Crystal  Symmetry  System  Functional  Remark  Result  expt.
2H-tin(IV) sulfide  P-3m1  under biaxial strain of -1.6% in the (10-10) plane  HSE06+D3  -  lattice constant c 5.980 Å; density 4.454 g/cm³; mean distance to the nearest neighbour 2.542 Å; shortest distance from Sn to its first shell of neighbours 2.542 Å; longest distance from Sn to its first shell of neighbours 2.568 Å; strain normal to the (10-10) plane 0.504 %  unstrained SnS2 (P-3m1): density 4.5 g/cm³ (288 to 298 K); unstrained SnS2 (hexagonal, P-3m1): a = 3.648, c = 5.899 Å
C2 Hf1 Mo2 N1  P3m1  -  PBEsol  -  density of states within about 0.2 eV of the Fermi level 0.438 states/eV per atom; Drude plasma energy (mean over directions) 3.471 eV; Drude plasma energy (in the basal plane) 4.189 eV; Drude plasma energy (along c) 1.024 eV; resistivity times mean free path, ρλ (mean over directions) 16.47 10⁻¹⁶ Ω m²; resistivity times mean free path, ρλ (in the basal plane) 11.39 10⁻¹⁶ Ω m²  -
Hf1 P2 Si1  Pm  -  HSE06  -  calculated band gap 0.0 eV  -
Ag2 Co1 S4 Sn1  I-42m  -  r2SCAN  -  largest spin moment on one atom 2.370 μB  -
As2 Bi3 Ga2 In3  R3m  same cell size and shape as In3Ga2As2Sb3  PBEsol  without LO-TO splitting  top optical phonon 247 cm-1  -
Ag4 Cd1  Immm  same cell size and shape as Ag4Zn  PBEsol  without LO-TO splitting  top optical phonon 187 cm-1  -
C5 Pb1 Si4  I-4m2  -  PET-MAD-S 1.6+D3(BJ) (machine-learned potential)  -  elastic constant C44 163.4 GPa; Poisson's ratio (Hill average) 0.207; longitudinal speed of sound in a polycrystal 8.331 km/s; transverse speed of sound in a polycrystal 5.065 km/s; elastic Debye temperature 735.1 K  -
Co4 Ni1 Ti1  F-43m  -  MACE-MPA-0 (machine-learned potential)  -  volume 12 Å³/atom  -